First-principles data

Ca$_2$C$_4$N$_4$SeS$_3$ (P1) by PBEsol (remark: doubtful: the cell and its end members may not have kept one structure) -> energy of mixing from CaC2N2S2 and CaC2N2Se2 in the C2/c structure 1.830 meV/atom
CaC2N2SeS (P-1) by optB88-vdW (remark: doubtful: it includes the strain energy of another functional's geometry) -> energy of mixing from CaC2N2S2 and CaC2N2Se2 in the C2/c structure 5.347 meV/atom